{"compound": "an extra Zn atom in fluorosilicate glass (SiOF) with 7% F", "system": "charge +1, mean over cells' lowest sites", "method": "DFT (r2SCAN)", "remark": "the glass is a bond-switching model", "QTAIM charge of Zn [e]": 0.85, "total magnetic moment [μ_B]": 1}
{"compound": "the reaction BHCl2* → BHCl* + Cl* on Co(0001)", "method": "r²SCAN+rVV10//rev-vdW-DF2", "remark": "the same calculation in rev-vdW-DF2 missed its lab check", "forward barrier Ea,fwd, referenced to the adsorbed reactant [eV]": 0.10, "transition-state energy relative to the gas-phase reactant [eV]": -1.79}
{"compound": "gas-phase dissociative electron attachment e⁻ + FeCpEt(CO) → FeCp(CO) + C2H5⁻", "method": "r²SCAN-D4//ωB97X-D3(BJ)", "remark": "not checked against measurements; a ground state's spin is unsure", "thermodynamic threshold (T = 0 K) [eV]": 2.37}
{"compound": "amorphous HfO₂ surface with an OH density of 6.7 nm⁻²", "system": "reaction O-H* + Hf(NMe2)4 → O-Hf(NMe2)3* + HNMe2 (Hf(NMe2)4 = tetrakis(dimethylamido)hafnium) at a full inhibitor layer of chlorotrimethylsilane (bound by SiMe3Cl + H* → SiC3H9* + HCl; 2.5 per nm²), less one molecule per cell,, simulation cell cross-section 1.19 nm²", "method": "HSE06-D3(BJ)//r²SCAN+rVV10", "remark": "not checked against measurements; from a constrained structure, not a true saddle; one patch of a glass that a learned potential made", "transition-state level, with the zero of energy at the separated reactants [eV]": -1.22, "shift of the transition-state energy by the inhibitor, inhibited less uninhibited surface, each at its best site [eV]": 0.84}
{"compound": "the second intermediate in the aqueous cleavage of the Si-O bond of Si(OSiH3)2(OH)-OSiH3 (a cluster model of SiO2) by HF with HCl", "system": "3 further explicit waters, etchant at 1 mol/L, its parts already together, associative path; at this point: adduct", "method": "ωB97M-V/SMD//B3LYP-D4", "WBI(Si–O_leaving)": 0.42, "intrinsic atomic orbital (IAO) charge on the Si center [e]": 1.94, "IAO charge on the leaving O [e]": -0.85, "Wiberg index of the Si–F bond just formed": 0.52}
{"compound": "Pb atom inserted into amorphous SiO₂", "system": "+1 charge state, Fermi level at the middle of the gap, averaged over supercells using the most stable site in each", "method": "r²SCAN+rVV10 on r²SCAN geometries", "remark": "not checked against measurements; a learned potential made the glass", "dissolution energy relative to bulk Pb [eV]": 1.43, "insertion energy relative to an isolated Pb atom [eV]": -1.67}
{"compound": "gas-phase dissociation HfH(vinyl)3⁻ (rearranged) → HfH(vinyl)2⁻ (rearranged) + C2H3", "method": "ωB97M-V//ωB97X-D3(BJ)", "remark": "not checked against measurements", "dissociation energy at 0 K [eV]": 3.41}
{"compound": "H-saturated 4H-SiC(0001) with single-bilayer steps", "system": "reaction SiH3(g) + H* → SiH4(g) (abstraction by a radical) at a surface C atom at a step's edge, periodic surface cell, 2.62 nm²", "method": "transition-state theory on ωB97M-V//r²SCAN+rVV10", "remark": "r2SCAN+rVV10 missed its lab check on barriers; a barrierless path may exist", "lg(r/s⁻¹) per free surface site, gas → TS, 1 Torr, 1100 °C": 2.1, "lg(r/s⁻¹) per free surface site, gas → TS, 1 Torr, 1350 °C": 2.5, "lg(r/s⁻¹) per free surface site, gas → TS, 1 Torr, 1600 °C": 2.8}